Calculated properties

Compound & Symmetry & Method & Result \\
\hline
Zr2PtCu & P21/m & r²SCAN & nearest neighbours (Pt–Cu) 2.72 Å; nearest neighbours (Zr–Cu) 2.77 Å; nearest neighbours (Zr–Pt) 2.77 Å \\
NdCu3Fe4O12 & Im-3 & r2SCAN+U & nearest neighbours (Cu–O) 1.86 Å; nearest neighbours (Fe–O) 2.00 Å; nearest neighbours (Nd–O) 2.61 Å \\
RbScTe2 & P63/mmc & r2SCAN+rVV10 & nearest neighbours (Sc–Te) 2.96 Å; nearest neighbours (Rb–Te) 3.59 Å \\
AuRhSe4 & C2/m & r²SCAN & nearest neighbours (Rh–Se) 2.44 Å; nearest neighbours (Au–Se) 2.47 Å \\
Ba2Au2In & P4/mbm & r²SCAN & nearest neighbours (Au–Au) 2.92 Å; nearest neighbours (Ba–Au) 3.24 Å; nearest neighbours (Au–In) 3.38 Å \\
Sr2MnScO6 & Fm-3m & r2SCAN+U & nearest neighbours (Mn–O) 1.88 Å; nearest neighbours (Sc–O) 2.06 Å; nearest neighbours (Sr–O) 2.79 Å \\
RbCuAuBr6 & P1 & r2SCAN+rVV10 & nearest neighbours (Cu–Br) 2.35 Å; nearest neighbours (Au–Br) 2.42 Å; nearest neighbours (Rb–Br) 3.43 Å \\
FrLi3Cl4 & Cmcm & r²SCAN & nearest neighbours (Li–Cl) 2.37 Å; nearest neighbours (Fr–Cl) 3.49 Å \\